Computed values

NiSi2 (Fm-3m), interstitial Ge by r2SCAN meta-GGA (remark: not checked against measurements; the real crystal may never be dilute in its defects) => formation energy relative to the most stable Ge site in the extreme Ni-rich limit, where a native defect has zero formation energy 5.16 eV, formation energy relative to the most stable Ge site in the extreme Si-rich limit, where a native defect has zero formation energy 4.41 eV, formation energy above that of the most favorable Ge site, for chemical potentials at the middle of their allowed range 4.79 eV
Al3Sc (Pm-3m, No. 221), substitutional germanium impurity at the aluminum site (Ge_Al) by GGA-PBEsol (remark: not checked against measurements) => formation energy relative to the most stable Ge site in the extreme Al-rich limit, where a native defect has zero formation energy 0.00 eV, formation energy relative to the most stable Ge site in the extreme Sc-rich limit, where a native defect has zero formation energy 0.00 eV, formation energy above that of the most favorable Ge site, for chemical potentials at the middle of their allowed range 0.00 eV
Ni2Si (Pnma, No. 62), substitutional germanium impurity at the nickel site (Ge_Ni), Ni 4c site with nearest-neighbor Si at 2.32 Å by r2SCAN meta-GGA (remark: not checked against measurements) => formation energy relative to the most stable Ge site in the extreme Ni-rich limit, where a native defect has zero formation energy 3.43 eV, formation energy relative to the most stable Ge site in the extreme Si-rich limit, where a native defect has zero formation energy 0.08 eV, formation energy above that of the most favorable Ge site, for chemical potentials at the middle of their allowed range 1.76 eV
NiSi (Pnma, No. 62), substitutional germanium impurity at the nickel site (Ge_Ni) by GGA-PBEsol (remark: not checked against measurements) => formation energy relative to the most stable Ge site in the extreme Ni-rich limit, where a native defect has zero formation energy 4.28 eV, formation energy relative to the most stable Ge site in the extreme Si-rich limit, where a native defect has zero formation energy 0.15 eV, formation energy above that of the most favorable Ge site, for chemical potentials at the middle of their allowed range 2.21 eV